{"compound": "WPtS2Se2", "space_group": "C2/m", "method": "rVV10", "atomic volume [Å³/atom]": 21.3}
{"compound": "ScB3N4", "space_group": "P-6m2", "method": "DFT-LDA", "N(E) within ~0.2 eV of EF [states/eV per atom]": 0.169}
{"compound": "CoPdCu", "space_group": "P3m1", "method": "GGA-PBE", "N(E) within ~0.2 eV of EF [states/eV per atom]": 1.064, "average Fermi velocity [10⁵ m/s]": 3.080, "spin polarisation of the electronic states near the Fermi level [%]": -66.75, "maximum spin magnetic moment on a single atom [μB]": 1.812, "Drude plasma energy ħω_p averaged over directions [eV]": 5.964, "unscreened plasma energy in the basal plane [eV]": 6.149}
{"compound": "GaBAs2", "space_group": "P-4m2", "method": "r²SCAN+D4", "atomic volume [Å³/atom]": 17.8}
{"compound": "HfZrSn2O8", "space_group": "P422", "method": "GGA-PBE", "calculated band gap Eg [eV]": 3.04}
{"compound": "ZrSi3O8", "space_group": "P3", "method": "SevenNet-l3i5 (machine-learned potential)", "formation energy per atom [eV per atom]": -2.86}
{"compound": "cerussite (PbCO3)", "space_group": "Pnma", "system": "-1% biaxial strain in the (001) plane", "method": "MACE-MPA-0 (machine-learned potential)", "strain-induced change in total energy [meV atom⁻¹]": 0.628, "avg. in-plane stress (+ = tension) [GPa]": -0.726}
{"compound": "beta-germanium nitride", "system": "+2.25% uniaxial strain along [1-100], other dimensions held", "method": "GGA-PBEsol", "average nearest-neighbour interatomic distance [Å]": 1.849, "smallest first-neighbour distance of germanium [Å]": 1.847, "maximum first-shell Ge–neighbour separation r_max [Å]": 1.870}
{"compound": "Al2NCl", "system": "sheet", "method": "PW91", "me* [m_0]": 0.65}
{"compound": "TiCrO2Cl2", "space_group": "Pmm2", "method": "DFT-LDA", "remark": "doubtful: it includes the strain energy of another functional's geometry", "formation energy per atom [eV per atom]": -2.25}
{"compound": "ZrTaTi2Si4", "space_group": "Cmmm", "method": "GGA-PBEsol", "D_calc [g/cm³]": 6.483, "average nearest-neighbour interatomic distance [Å]": 2.622}
{"compound": "Ir2RhNiAl4", "space_group": "P4mm", "system": "+2.25% biaxial strain in the (001) plane, other dimensions held", "method": "SevenNet-0 (machine-learned potential)", "strain-induced change in total energy [meV atom⁻¹]": 15.41, "avg. in-plane stress (+ = tension) [GPa]": 7.759}